Simulation summary

When tetragonal Ag$_4$LaMg$_8$ (I4/mmm, No. 139) is calculated with r2SCAN, the unscreened Drude plasma frequency ħω_p is 4.16 eV, the minimum Drude plasma frequency over polarization directions is 3.94 eV, the lowest-energy plasmon is 9.48 eV, the Q$_{LSP}$ (−ε′/ε″) at 633 nm is 0.87, the solar absorptivity of the opaque material is 26 % and the VLT (10 nm film) is 30 %.
When hexagonal PtSc$_2$ (P$\bar{6}$2m, No. 189) is calculated with r2SCAN, the unscreened Drude plasma frequency ħω_p is 2.38 eV, the minimum Drude plasma frequency over polarization directions is 1.76 eV, the lowest-energy plasmon is 12.80 eV, the Q$_{LSP}$ (−ε′/ε″) at 633 nm is 0.06, the solar absorptivity of the opaque material is 52 % and the VLT (10 nm film) is 40 %.
When Sr3In3Ga2 (Cmcm) is calculated with r2SCAN, the unscreened Drude plasma frequency ħω_p is 2.64 eV, the minimum Drude plasma frequency over polarization directions is 2.04 eV, the lowest-energy plasmon is 11.05 eV, the solar absorptivity of the opaque material is 44 %, the VLT (10 nm film) is 16 % and the width of the energy range where the principal components of Re ε differ in sign is 0.00 eV.
We ran r2SCAN on Ba2SrIn2 (C2/m) and found that its unscreened Drude plasma frequency ħω_p is 2.02 eV, its minimum Drude plasma frequency over polarization directions is 1.68 eV, its lowest-energy plasmon is 8.80 eV, its Q$_{LSP}$ (−ε′/ε″) at 633 nm is 0.14, its solar absorptivity of the opaque material is 47 % and its VLT (10 nm film) is 37 %.
We ran r2SCAN on tetragonal CaRhSb$_2$ (P4/nmm, No. 129) and found that its unscreened Drude plasma frequency ħω_p is 5.26 eV, its minimum Drude plasma frequency over polarization directions is 1.43 eV, its lowest-energy plasmon is 14.45 eV, its Q$_{LSP}$ (−ε′/ε″) at 633 nm is 0.33, its solar absorptivity of the opaque material is 37 % and its VLT (10 nm film) is 33 %.
When hexagonal RbSb$_5$V$_3$ (P6/mmm, No. 191) is calculated with r2SCAN+rVV10, the unscreened Drude plasma frequency ħω_p is 2.48 eV, the lowest-energy plasmon is 14.33 eV, the solar absorptivity of the opaque material is 57 %, the VLT (10 nm film) is 35 % and the average interband contribution to Im(ε) in the 800–2500 nm range is 17.
We ran r2SCAN on hexagonal AlRhU (P$\bar{6}$2m, No. 189) and found that its unscreened Drude plasma frequency ħω_p is 1.32 eV, its lowest-energy plasmon is 15.10 eV, its solar absorptivity of the opaque material is 43 %, its VLT (10 nm film) is 21 % and its average interband contribution to Im(ε) in the 800–2500 nm range is 45.
When monoclinic IrMg (C2/m, No. 12) is calculated with r2SCAN, the unscreened Drude plasma frequency ħω_p is 4.08 eV, the minimum Drude plasma frequency over polarization directions is 3.41 eV, the lowest-energy plasmon is 13.29 eV, the solar absorptivity of the opaque material is 47 %, the VLT (10 nm film) is 16 % and the width of the energy range where the principal components of Re ε differ in sign is 0.00 eV.
When orthorhombic AlNbZn (Imma, No. 74) is calculated with r2SCAN, the unscreened Drude plasma frequency ħω_p is 2.38 eV, the minimum Drude plasma frequency over polarization directions is 2.29 eV, the lowest-energy plasmon is 17.32 eV, the solar absorptivity of the opaque material is 45 %, the VLT (10 nm film) is 20 % and the width of the energy range where the principal components of Re ε differ in sign is 0.00 eV.
When cubic GaRhScZn (F$\bar{4}$3m, No. 216) is calculated with r2SCAN, the unscreened Drude plasma frequency ħω_p is 5.05 eV, the lowest-energy plasmon is 15.54 eV, the solar absorptivity of the opaque material is 49 %, the VLT (10 nm film) is 26 % and the average interband contribution to Im(ε) in the 800–2500 nm range is 11.
We ran r2SCAN on orthorhombic GeSc$_2$Se (Pmmn, No. 59) and found that its unscreened Drude plasma frequency ħω_p is 2.16 eV, its minimum Drude plasma frequency over polarization directions is 1.93 eV, its lowest-energy plasmon is 17.52 eV, its solar absorptivity of the opaque material is 56 %, its VLT (10 nm film) is 33 % and its width of the energy range where the principal components of Re ε differ in sign is 0.00 eV.
We ran r2SCAN on monoclinic BGe$_2$Os$_2$Y$_2$ (C2/m, No. 12) and found that its unscreened Drude plasma frequency ħω_p is 2.78 eV, its minimum Drude plasma frequency over polarization directions is 1.89 eV, its lowest-energy plasmon is 17.86 eV, its solar absorptivity of the opaque material is 55 %, its VLT (10 nm film) is 31 % and its width of the energy range where the principal components of Re ε differ in sign is 0.00 eV.
When tetragonal In$_2$LaNiRh (P4/nmm, No. 129) is calculated with r2SCAN, the unscreened Drude plasma frequency ħω_p is 3.57 eV, the minimum Drude plasma frequency over polarization directions is 2.93 eV, the lowest-energy plasmon is 11.46 eV, the Q$_{LSP}$ (−ε′/ε″) at 633 nm is 0.20, the solar absorptivity of the opaque material is 40 % and the VLT (10 nm film) is 27 %.
When monoclinic AsCuPd$_3$ (P2$_1$/m, No. 11) is calculated with r2SCAN, the unscreened Drude plasma frequency ħω_p is 4.01 eV, the minimum Drude plasma frequency over polarization directions is 3.30 eV, the Q$_{LSP}$ (−ε′/ε″) at 633 nm is 0.25, the solar absorptivity of the opaque material is 38 %, the VLT (10 nm film) is 25 % and the width of the energy range where the principal components of Re ε differ in sign is 0.00 eV.
When BiScSe (P4/nmm) is calculated with r2SCAN+rVV10, the unscreened Drude plasma frequency ħω_p is 5.06 eV, the minimum Drude plasma frequency over polarization directions is 1.47 eV, the lowest-energy plasmon is 17.05 eV, the Q$_{LSP}$ (−ε′/ε″) at 633 nm is 0.23, the solar absorptivity of the opaque material is 46 % and the VLT (10 nm film) is 44 %.
When orthorhombic Al$_5$Au$_3$Sr$_2$ (Ibam, No. 72) is calculated with r2SCAN, the unscreened Drude plasma frequency ħω_p is 4.36 eV, the minimum Drude plasma frequency over polarization directions is 4.00 eV, the lowest-energy plasmon is 12.13 eV, the Q$_{LSP}$ (−ε′/ε″) at 633 nm is 0.51, the solar absorptivity of the opaque material is 34 % and the VLT (10 nm film) is 31 %.
When tetragonal Bi$_2$FLa$_2$OS$_4$ (P$\bar{4}$m2, No. 115) is calculated with r2SCAN, the unscreened Drude plasma frequency ħω_p is 4.42 eV, the minimum Drude plasma frequency over polarization directions is 0.13 eV, the lowest-energy plasmon is 1.83 eV, the transparency window width above the plasmon energy is 0.00 eV, the solar absorptivity of the opaque material is 53 % and the VLT (10 nm film) is 65 %.
We ran r2SCAN on BaPd2In5 (Immm) and found that its unscreened Drude plasma frequency ħω_p is 4.58 eV, its minimum Drude plasma frequency over polarization directions is 3.95 eV, its lowest-energy plasmon is 11.12 eV, its Q$_{LSP}$ (−ε′/ε″) at 633 nm is 0.66, its solar absorptivity of the opaque material is 33 % and its VLT (10 nm film) is 26 %.
When orthorhombic Ga$_3$SiY$_2$ (Pmm2, No. 25) is calculated with r2SCAN, the unscreened Drude plasma frequency ħω_p is 4.09 eV, the minimum Drude plasma frequency over polarization directions is 3.69 eV, the lowest-energy plasmon is 14.59 eV, the solar absorptivity of the opaque material is 47 %, the VLT (10 nm film) is 19 % and the width of the energy range where the principal components of Re ε differ in sign is 0.00 eV.
When LaMgAl3 (I-4m2) is calculated with r2SCAN, the unscreened Drude plasma frequency ħω_p is 3.24 eV, the minimum Drude plasma frequency over polarization directions is 3.15 eV, the lowest-energy plasmon is 12.85 eV, the Q$_{LSP}$ (−ε′/ε″) at 633 nm is 0.03, the solar absorptivity of the opaque material is 39 % and the VLT (10 nm film) is 18 %.
When Ca2Ag3Ga2 (C2/m) is calculated with r2SCAN, the unscreened Drude plasma frequency ħω_p is 4.17 eV, the minimum Drude plasma frequency over polarization directions is 2.75 eV, the lowest-energy plasmon is 11.39 eV, the Q$_{LSP}$ (−ε′/ε″) at 633 nm is 0.88, the solar absorptivity of the opaque material is 32 % and the VLT (10 nm film) is 33 %.
We ran r2SCAN on tetragonal Pt$_6$YZr (P4/mmm, No. 123) and found that its unscreened Drude plasma frequency ħω_p is 3.97 eV, its lowest-energy plasmon is 12.97 eV, its solar absorptivity of the opaque material is 45 %, its VLT (10 nm film) is 11 %, its width of the energy range where the principal components of Re ε differ in sign is 0.00 eV and its average interband contribution to Im(ε) in the 800–2500 nm range is 13.
We ran r2SCAN on cubic Al$_7$Ta (Fm$\bar{3}$m, No. 225) and found that its unscreened Drude plasma frequency ħω_p is 5.27 eV, its lowest-energy plasmon is 17.03 eV, its Q$_{LSP}$ (−ε′/ε″) at 633 nm is 0.95, its solar absorptivity of the opaque material is 23 %, its VLT (10 nm film) is 20 % and its average interband contribution to Im(ε) in the 800–2500 nm range is 107.
When tetragonal Hf$_2$MoRu (P4/mmm, No. 123) is calculated with r2SCAN, the unscreened Drude plasma frequency ħω_p is 6.55 eV, the minimum Drude plasma frequency over polarization directions is 6.28 eV, the lowest-energy plasmon is 11.75 eV, the solar absorptivity of the opaque material is 38 %, the VLT (10 nm film) is 22 % and the width of the energy range where the principal components of Re ε differ in sign is 0.00 eV.